Calculated properties

Zr3TaAl2C2 in P-3m1; SevenNet-l3i5 (machine-learned potential) (remark: without LO-TO splitting); highest zone-center phonon 553 cm-1
Ti-Au-In compound Ti3Au2In in P4/mmm; PET-OMat-S (machine-learned potential) (remark: without LO-TO splitting); highest zone-center phonon 233 cm-1
C26H20N2O4Te4 in C2/c; r2SCAN+D3(BJ) (remark: without LO-TO splitting); highest zone-center phonon 3166 cm-1
Fe-Pt-Ni-Pd compound FePt4Ni2Pd in Pm; SevenNet-0 (machine-learned potential) (remark: without LO-TO splitting); highest zone-center phonon 213 cm-1
Sn4Zn2Se5Te in P3m1; PET-OMAD-S (machine-learned potential) (remark: without LO-TO splitting); highest zone-center phonon 205 cm-1
BAl3P2As2 in Cmm2; GFN1-xTB (tight binding) (remark: without LO-TO splitting); highest zone-center phonon 499 cm-1
cobalt zinc silicide (Co4ZnSi3) in R3; SevenNet-l3i5 (machine-learned potential) (remark: without LO-TO splitting); highest zone-center phonon 404 cm-1
Sc2SbAs in R-3m; MACE-MPA-0 (machine-learned potential) (remark: without LO-TO splitting); highest zone-center phonon 241 cm-1
BaCs2Ge2Te4 in C2/m; MACE-MPA-0+D3(BJ) (machine-learned potential) (remark: without LO-TO splitting); highest zone-center phonon 180 cm-1
PbIn2Se2Te2 in I-4m2; MACE-MPA-0 (machine-learned potential) (remark: without LO-TO splitting); highest zone-center phonon 198 cm-1
barium gallium oxide (BaGaO3) in Pm-3m; MACE-MPA-0 (machine-learned potential) (remark: without LO-TO splitting); highest zone-center phonon 442 cm-1
lithium orthoantimonate in P-43n; MACE-MPA-0 (machine-learned potential) (remark: without LO-TO splitting); highest zone-center phonon 743 cm-1
tin zinc telluride (SnZnTe2) in P3m1; rev-vdW-DF2 (remark: without LO-TO splitting); highest zone-center phonon 202 cm-1
Al4NP2Sb in P3m1; PET-OMat-S (machine-learned potential) (remark: without LO-TO splitting); highest zone-center phonon 683 cm-1
calcium hafnium niobium oxide (CaHfNb2O8) in I-4m2; MACE-MPA-0 (machine-learned potential) (remark: without LO-TO splitting); highest zone-center phonon 882 cm-1
titanium disulfide, nanosheet, +3% in-plane biaxial strain; DFT-LDA (remark: without LO-TO splitting); highest zone-center phonon 364 cm-1